DFT results

DFT (PBEsol) run on As3 Ca6 Cu6 P1 Sb2 (P-6) finished: energy of mixing from Ca3Cu3As2Sb and Ca3Cu3P2Sb in the P-62m structure = 0.267 meV/atom